Calculated properties

Se interstitial inside the layer of free-standing monolayer 2H-WSe2 was studied in r2SCAN+rVV10 + SOC (remark: the same atoms are lower as another defect; such values missed their lab check), where its transition level above valence band (0/-1) equals 1.40 eV, its transition level below conduction band (0/-1) equals 0.01 eV and its transition level relative to the vacuum level (0/-1) equals -3.69 eV. Within r2SCAN+rVV10, SnS-structured monolayer GeS (at +4% strain along the armchair axis with the other axis held, in a form with no polar shift, on the polar form's lattice) (remark: not checked against measurements) is found to have an energy relative to the polar form of 1106.43 meV per 4-atom cell. WF6 adsorbed on bare Mo(110) (1.12 nm² cell) was studied in r2SCAN+rVV10 (remark: the adsorbed molecule has a nearly broken bond), where its shortest distance from the molecule's W to the surface's Mo equals 2.88 Å, its shortest distance from the molecule's F to the surface's Mo equals 2.18 Å, its elongation of the molecule's most stretched W-F bond on adsorption equals 23 % and its net Bader charge of the adsorbed molecule equals -1.96 e. the gas-phase reaction Hf(OtBu)4 → Hf(OH)(OtBu)3 + Me2C=CH2 was studied in PBE0-D3(BJ) (remark: not checked against measurements), where its reaction enthalpy at 298 K equals 78.1 kJ/mol and its reaction entropy at 298 K and 1 bar equals 178 J/(mol K).